{"compound": "SiGe", "space_group": "P-6m2", "system": "-1.5% biaxial strain in the (10-10) plane, other dimensions held", "method": "DFT-PBE", "E_strained − E_unstrained [meV/atom]": 6.212, "average in-plane stress (σxx + σyy)/2 (tensile > 0) [GPa]": -3.100}
{"compound": "InGaPAs", "space_group": "R3m", "system": "+1% biaxial strain in the (0001) plane", "method": "GFN1-xTB (tight binding)", "E_strained − E_unstrained [meV/atom]": 1.709, "average in-plane stress (σxx + σyy)/2 (tensile > 0) [GPa]": 1.105}